Computed values

formula & system & theory & remark & initial-state O 1s core-level binding energy shift relative to the O average in the defect-free film [eV] & defect-induced initial-state shift in the O 1s binding energy of the same atom [eV] \\
\hline
low-density non-crystalline InGaZnO4 (mass density 5.53 g/cm³) & O atom (bonded to 4 In; 3.51 Å from the defect) at interstitial H (charge -1; as a hydroxyl; nearest metals Ga at 2.3 Å, Zn at 2.4 Å, Zn at 2.7 Å, Ga at 2.8 Å and In at 2.9 Å) & r2SCAN & not checked against measurements; a learned potential made the glass; metals trap two of the electrons, and in HSE06 such forms are almost never as stable as charge +1; without the cell's charged background, about 0.2 eV higher per unit of positive charge; with the core hole its sign may differ & -0.08 & 0.01 \\